Task: estimate the DFT-r2SCAN result for the (101) Au$_{4}$PtY$_{5}$ surface (space group P4/mmm) (d$_{slab}$ = 13.9 Å).
Answer: calculated band gap 0.00 eV

Task: estimate the DFT-HSE06 result for InCuCoNb (space group F$\bar{4}$3m).
Answer: electron effective mass 0.90 m_e

Q: What does DFT-PBEsol give for the (10$\bar{1}$0) Zn$_{6}$Y$_{2}$Ge$_{3}$ surface (space group P$\bar{6}$2m) (d$_{slab}$ = 19.4 Å)?
A: The density of states within about 0.2 eV of the Fermi level is 0.295 states/eV per atom.

Q: What does rVV10 give for the (11$\bar{2}$0) hcp tin surface (d$_{slab}$ = 8.4 Å) (remark: doubtful: it includes the strain energy of another functional's geometry)?
A: The surface energy is 0.54 J/m2.
When Sn (I41/amd) is measured, the mean surface energy is 0.68 J/m² (polycrystal).

Task: estimate the DFT-HSE06 result for HgCd$_{2}$STe$_{2}$ (space group I$\bar{4}$m2).
Answer: calculated widest gap near the Fermi level 0.766 eV and calculated gap between filled and empty levels 0.766 eV

Task: estimate the HISS result for the (010) surface of BrN3Pb (space group Pnma) (6.3-Å-thick slab) (remark: doubtful: it includes the strain energy of another functional's geometry).
Answer: surface energy 0.19 J/m2

Q: What does SG4 give for Sn$_{2}$HgCdCu$_{4}$Te$_{8}$ (space group Amm2)?
A: The energy of mixing from Cu2CdSnTe4 and Cu2HgSnTe4 in the I-42m structure is -0.080 meV/atom.

Task: estimate the HISS+SOC result for InSr$_{2}$Ba (space group P4mm).
Answer: calculated band gap 0.00 eV